formula & system & functional & remark & diffusion barrier of interstitial O along [$\bar{1}$01] [eV] & diffusion barrier of interstitial O along [1$\bar{2}$1] [eV] \\
\hline
O diffusion along the coincidence interface of Ir(111) with O-terminated α-quartz SiO2(0001) & surface cell ratio 13:4, misorientation 13.9°, ε1 = -0.4% and ε2 = -0.4% in SiO$_2$ & PBEsol & the same calculation in r2SCAN missed its lab check; an idealized interface; metastable, as the host can rebuild around the defect; may depend on the cell's width & 1.17 & 1.17 \\